Computed values

When shandite-type Pd$_{3}$Pb$_{2}$Se$_{2}$ is calculated with TM, the density of states within about 0.4 eV of the Fermi energy is 0.378 states/eV per atom.

When TaMo3S7Se [P3m1] is calculated with GFN1-xTB (tight binding) (remark: doubtful: it relaxed to a cell whose proportions differ from the given one's by over 8%), the density of states within about 0.4 eV of the Fermi energy is 0.215 states/eV per atom.

When neutral Y on the Sn site (12-fold site) in Y$_{2}$Sn$_{3}$Sb [I4$_{1}$/amd] (cell size N$_{atoms}$ = 24) is calculated with DFT-PBEsol, the density of states within about 0.4 eV of the Fermi energy is 0.487 states/eV per atom.

We ran DFT-r2SCAN on NbMoAl6 [C2/m] and found that its density of states within about 0.4 eV of the Fermi energy is 0.225 states/eV per atom, its spin polarisation of the electronic states near the Fermi level is 16.79 % and its maximum local spin moment is 0.529 Bohr magnetons.